First-principles data

In experiments on unstrained PbZrO3 (Pbam), the refractive index is 2.2 (at 589 nm, greatest principal value).
Q: What does HSE give for lead zirconium oxide (#167) (+3% shear, axes [1-100] and [0001])?
A: The absorption edge at α = 10 μm⁻¹ is 4.558 eV, the reflectance R at λ = 589 nm is 16.13 %, the real refractive index (589 nm) is 2.343, the optical constant k at λ = 589 nm is 0.000, the real refractive index (193 nm) is 2.919 and the optical constant k at λ = 193 nm is 1.529.

Q: What does HSE give for Nb3C4 (Immm)?
A: The volume per atom is 10.2 Å3/atom.

Task: estimate the HSE result for CoPtFe6 (P-6m2) (remark: not the ground state).
Answer: near-Fermi-level density of states (DOS, window half-width ≈ 0.2 eV) 0.429 states/eV per atom, spin polarization near the Fermi level -55.99 % and highest spin magnetic moment among all atomic sites 3.219 μ_B

Task: estimate the GW (G0W0@HSE06) result for HgSnF6 (R-3) (on the lattice of HgVF6).
Answer: calculated band gap E_g 6.37 eV